When Hf2ZrTiO8 in #3 (uniaxial ε_[001] = +1.6%, ε_⊥ = 0) is calculated with DFT (PBE) (remark: doubtful), the hole conductivity effective mass (directional harmonic mean) is 3.228 m_e.
When InGaAl2O6 in #8 (+4.5% equibiaxial strain in (010), other strain components zero) is calculated with DFT (PBE), the hole conductivity effective mass (directional harmonic mean) is 4.817 m_e.
When a 2D form of AgBP2S6 (ε_biax = +0.75% in plane) is calculated with DFT (PBEsol), the hole conductivity effective mass (directional harmonic mean) is 0.817 m_e.
We ran DFT (PBE) on Sc2AlN3 in #164 (under uniaxial strain of +2.4% in the [0001] direction) and found that its hole conductivity effective mass (directional harmonic mean) is 0.480 m_e, its elastic strain energy is 8.015 meV per atom and its axial stress under uniaxial loading (tensile positive) is 10.41 GPa.
We ran GLLB-SC on ordered Ge0.5Si0.5O2 in #20 (under uniaxial strain of -1% in the [001] direction) and found that its hole conductivity effective mass (directional harmonic mean) is 2.639 m_e.
We ran DFT (PBEsol) on BaSrHfZrO6 in P4/nmm (+1.5% shear strain between [001] and [110]) (remark: doubtful) and found that its hole conductivity effective mass (directional harmonic mean) is 1.196 m_e.
When huntite-type LaFe3B4O12 is calculated with r2SCAN meta-GGA (remark: not the ground state; doubtful), the hole conductivity effective mass (directional harmonic mean) is 2.499 m_e.
When ordered Cd0.8Zn0.2Te in #44 is calculated with DFT (PBE), the hole conductivity effective mass (directional harmonic mean) is 0.143 m_e.
When KLaHf2O6 in #225 is calculated with LDA+U (remark: doubtful), the hole conductivity effective mass (directional harmonic mean) is 1.357 m_e.
We ran PBE+D3(BJ) on InGa3Se3S in #156 (under uniaxial strain of +1% in the [0001] direction) and found that its hole conductivity effective mass (directional harmonic mean) is 0.257 m_e.
We ran DFT (PBE) on Sr2OCl2 in #65 (remark: doubtful) and found that its hole conductivity effective mass (directional harmonic mean) is 2.202 m_e.
When antifluorite Li2Te is calculated with r2SCAN+D3(BJ), the hole conductivity effective mass (directional harmonic mean) is 0.487 m_e.